DFT results

Calculations on the Ar_i^{0} defect in SrSn2Te3 (Pmc21) (relative to the pure elements, supercell of 24 atoms) with optB86b-vdW (remark: doubtful: it includes the strain energy of another functional's geometry) yield a defect formation enthalpy ΔH_f of 1.9 eV.
With LDA, we obtain for I substituting for Te in Cs2NaLiTe2 (P-4m2) (1 in 8) (remark: doubtful: it includes the strain energy of another functional's geometry) an energy of substitution of 0.4 eV.
Calculations on the Ru_Au defect in A15 Ta3Au (site fraction 1/8) with HSE06 yield an energy of substitution of -1.6 eV.
With r2SCAN, we obtain for the P_Ge defect (site 14 of 14) in SnGe7 (Pm) (7.14% P substitution) a DOS within ~0.4 eV of E_F of 0.180 states/eV per atom.
With PBEsol, we obtain for SrMg2F6 (P-31m) a m_e* of 0.53 mₑ.
With r2SCAN+rVV10, we obtain for a neutral Sc vacancy in ScNi4Ga (Cmmm) (36-atom cell) a DOS within ~0.4 eV of E_F of 0.738 states/eV per atom.
With PBEsol, we obtain for SmTlTe2 (R-3m) an average volume per atom of 34 Å³ per atom.
Calculations on the (100) YPdAuAg surface (I-4m2) (film thickness 4.2 Å) with HSE06 yield a computed energy band gap of 0.0 eV.
Calculations on Zn substituting for Ni in wolframite-type NiMoO4 (P2/c) (1 in 4) with PBEsol (remark: not the ground state) yield a net magnetic moment of the simulation cell (spin only) of 6 μ_B and a largest on-site spin moment of 1.480 μ_B.
Calculations on the (001) Hf2Ta2NbC5 surface (I4/mmm) (film thickness 11.2 Å) with HSE06 yield a DOS within ~0.2 eV of E_F of 0.236 states/eV per atom.
With r2SCAN+rVV10, we obtain for the O_i^{0} defect in ScZrRuGa (P4mm) (relative to the pure elements, supercell of 32 atoms) a defect formation enthalpy ΔH_f of -3.5 eV.
With PBEsol, we obtain for V3W2Mo3 (Immm) a bulk elastic modulus of 262 GPa.
Calculations on a (001)-oriented film of ScAlN2 (thickness ≈ 8 Å, indexed as {100} in the underlying cubic cell) with HSE12 yield a computed direct band gap of 2.285 eV.
Calculations on a neutral In-on-P antisite (site 1 of 3) in In5GaP6 (C2) (36-atom cell) with DD-RSH-CAM (remark: doubtful) yield a computed maximum gap around the Fermi energy of 0.410 eV and a computed energy gap between occupied and unoccupied states of 0.410 eV.
With PBEsol, we obtain for the (100) CrCo5 surface (C2/m) (film thickness 14.7 Å) (remark: doubtful) a mean nearest-neighbour (NN) spacing of 2.396 Å, a z_max − z_min of the slab's atomic positions of 13.28 Å and a shortest interatomic distance of 2.352 Å.
Calculations on the V_Pd^{0} defect (11-fold site) in Pd5CuAs (P4/mmm) (28-atom simulation cell) with WC yield a DOS within ~0.4 eV of E_F of 0.596 states/eV per atom.
Calculations on Sc2BiS (C2/m) with PET-MAD-S 1.6 (machine-learned potential) yield a shear modulus (VRH average) of 47.30 GPa, a Young's modulus (Voigt–Reuss–Hill average) of 118.2 GPa, a Poisson's ratio ν_H in the Hill approximation of 0.249, a polycrystalline longitudinal sound velocity of 4.729 km/s, a speed of sound (shear waves, polycrystal) of 2.733 km/s and a Debye temperature from elastic constants of 323.9 K.
With PBEsol, we obtain for the Fe_Mn defect in beta-manganese dioxide (P42/mnm) (site fraction 1/8) a DOS within ~0.4 eV of E_F of 0.332 states/eV per atom, a DOS spin polarization near E_F of 17.26 %, a net magnetic moment of the simulation cell (spin only) of 0.754 μ_B and a largest on-site spin moment of 2.129 μ_B.
With HSE06, we obtain for the (100) Rh8Sn surface (I4/mmm) (film thickness 8.1 Å) a computed energy band gap of 0.0 eV.
With PBEsol, we obtain for the Y_i^{0} defect in Y2TaNbSi2 (P-4m2) (24-atom simulation cell) a DOS within ~0.4 eV of E_F of 0.622 states/eV per atom.
Calculations on the (110) TiNbSi4 surface (F222) (film thickness 8.3 Å) with r2SCAN yield a DOS within ~0.2 eV of E_F of 0.415 states/eV per atom.
Calculations on Ge substituting for Al (8-fold site) in TiIr2RhAl4 (R-3m) (1 in 16) with HISS (remark: not the ground state; doubtful: the cells may be in different spin or electronic states, so their differences needn't come from the stated change) yield a DOS within ~0.4 eV of E_F of 0.214 states/eV per atom, a DOS spin polarization near E_F of -5.10 %, a net magnetic moment of the simulation cell (spin only) of 3.868 μ_B and a largest on-site spin moment of 1.010 μ_B.
Calculations on the B_C defect in eitelite Na2MgC2O6 (site fraction 1/8) with r2SCAN yield a net magnetic moment of the simulation cell (spin only) of 1 μ_B and a largest on-site spin moment of 0.281 μ_B.
With r2SCAN, we obtain for the (100) surface of Mn2Zr2CGe2 (I4/mmm) (5.7 Å film) a surface energy γ of 1.9 J/m2.
With HSE06, we obtain for the (010) monoclinic gadolinium niobate surface (film thickness 11.0 Å) a magnetization M of 1.2 Bohr magnetons per atom.
With vdW-DF, we obtain for the Sn_In defect (site 3 of 5) in In5Ga2P7 (P1) (site fraction 1/10) a computed maximum gap around the Fermi energy of 0.763 eV and a computed energy gap between occupied and unoccupied states of 0.000 eV.
Calculations on the (110) Mg2PtSn surface (P4/mmm) (film thickness 4.4 Å) with LDA (remark: doubtful) yield a DOS within ~0.2 eV of E_F of 0.323 states/eV per atom.
With HSEsol, we obtain for the (010) Ca2N2I surface (C2/c) (film thickness 8.1 Å) a computed direct band gap of 1.569 eV.
Calculations on Si substituting for Al in WCrFeAl (F-43m) (1 in 8) with r2SCAN yield a net magnetic moment of the simulation cell (spin only) of 7.048 μ_B.
With r2SCAN, we obtain for Ti2TaCu6 (P6/mmm) a DOS within ~0.2 eV of E_F of 0.469 states/eV per atom.
With r2SCAN, we obtain for the V_Ga^{0} defect (site 3 of 4) in InGa4N5 (Cm) (30-atom simulation cell) a net magnetic moment of the simulation cell (spin only) of 3 μ_B and a largest on-site spin moment of 0.623 μ_B.
Calculations on a (100)-oriented film of HfAu4Ga (thickness ≈ 7 Å, indexed as {110} in the underlying tetragonal cell, Ni substituted for the outermost Au) with HSE06 yield a computed energy band gap of 0.0 eV.